First-principles data

Q: What does r2SCAN meta-GGA give for a (105) slab of tetragonal Th₃Cr₂N₆ [I4/mmm, #139]?
A: The surface energy per unit area is 1.48 J m⁻².